Computed values

## K$_2$MnI$_5$ [I4mm], neutral K vacancy defect, supercell size: 32 atoms
GGA-PBEsol results
M$_{tot}$ per cell: 15 μB
largest single-site spin moment (m$_{max}$): 3.646 μB

## TiTaGe [I4/mmm], neutral Ta vacancy defect, supercell size: 30 atoms
HISS results
DOS within ~0.4 eV of E$_F$: 0.435 states/eV per atom

## AuCu5 [P-62m]
GGA-PBEsol results
calculated E$_{gap}$: 0.0 eV

## Mg$_5$Y, thin film exposing the (101) face, ~13 Å thick ({301} of the parent tetragonal lattice)
HSE06 results
DOS within ~0.2 eV of E$_F$: 0.574 states/eV per atom

## PdNiSn4 [P21/c], (010) surface, 7.0 Å film
r²SCAN results
remark: doubtful: the cells may differ in a second way, such as a distortion that only some of them made, so their differences needn't come from the stated change
work function: 4.3 eV

## NiB$_2$SiO$_6$ [R$\bar{3}$], Bi at the Ni position, 1 of 7 replaced
vdW-DF-C09 results
M$_{tot}$ per cell: 11 μB
largest single-site spin moment (m$_{max}$): 1.520 μB

## Bi$_2$S$_2$Se(010) slab [Immm], 11.1 Å thick layer
HSE06 results
specific surface energy: 0.1 J m-2

## CaV2O5 [P21/m], Bi substituting for Ca, 1 in 4
r²SCAN results
lattice constant a: 4.924 angstrom
lattice parameter b: 3.598 angstrom
unit-cell parameter c: 11.31 angstrom
⟨d⟩ from the doped site to its 8 NNs: 2.479 angstrom
per-atom volume change ΔV/V$_0$: 0.647 %

## KNaHgTe$_2$ [I$\bar{4}$m2], neutral Te-on-Hg antisite defect, supercell size: 25 atoms
r²SCAN results
average outward relaxation of the first-neighbor shell around the defect: 0.036 angstrom
maximum host-atom displacement: 0.788 angstrom

## Sc$_3$Pd$_2$Zn(110) slab [P4/mmm], 7.0 Å thick layer
r²SCAN results
specific surface energy: 1.4 J m-2

## BaAl$_2$S$_4$, thin film exposing the (100) face, about 8 Å thick, orientation given in the ordered crystal's axes, with oxygen in place of the outermost sulfur
HSE06 results
calculated E$_{gap}$: 4.2 eV

## VIn$_2$Ga$_2$ [Fmmm]
BEEF-vdW results
DOS within ~0.4 eV of E$_F$: 0.762 states/eV per atom
DOS spin polarization near E$_F$: -18.62 %
largest single-site spin moment (m$_{max}$): 0.602 μB